DFT results

Crystal	Space group	Case	Functional	Remark	Electron work function [eV]
tetragonal intermetallic Zr4ZnGa	P4/mcc	(101) surface plane, 8.2 Å thick	HSE06 hybrid DFT	-	3.54
hexagonal intermetallic Mg2Ga	P-62m	(10-10) surface plane, 20.1 Å thick	r²SCAN+SOC	-	3.91
orthorhombic intermetallic Ag7Cu	Cmmm	(100) surface plane, 11.7 Å thick	DFT-LDA	-	4.68
dinickel silicide	-	(100) film, approximately 8 Å thick, with Pd on the outermost Ni sites	HSE06 hybrid DFT	-	4.84
Ti6O	Cmmm	(010) surface, 8.1 Å film	vdW-DF-cx	-	2.88
Ga3P2As	C2/m	(001) surface, 10.0 Å film	HSE06 hybrid DFT	doubtful	4.48
Pt2Pd7	P-62m	(10-10) surface, 6.6 Å film	vdW-DF-cx	-	5.52
tetragonal intermetallic LaAgGa2Al	I-4m2	(100) surface plane, 8.5 Å thick	HSE06 hybrid DFT	-	3.74
Rh3Ni	Pmmm	(110) surface, 6.5 Å film	v2-sregTM	doubtful	5.09
tetragonal intermetallic CaGa3Al	I4mm	(100) surface plane, 6.5 Å thick	HSE06 hybrid DFT	-	4.05
tetragonal yttrium palladium silicide (YPd2Si2)	I4/mmm	(100) surface plane, 12.3 Å thick	HSE06 hybrid DFT	-	4.35
TiV4Cr	C2/m	(010) surface, 8.3 Å film	DFT (PBEsol)	-	4.67
orthorhombic nickel silicide (Ni5Si)	Pmmn	(010) surface plane, 10.9 Å thick	r²SCAN+rVV10	-	4.48
hexagonal intermetallic IrCo2	P-6m2	(11-20) surface plane, 3.9 Å thick	r2SCAN meta-GGA	not the ground state; doubtful	4.73
La2PdGa10	-	(101) film, about 13 Å thick (on the ordered crystal's own axes), with In for the outermost Ga	r2SCAN meta-GGA	-	4.00
wolframite-type iron(II) molybdate	-	(001) surface plane, 4.9 Å thick	DFT (PBEsol)	-	5.39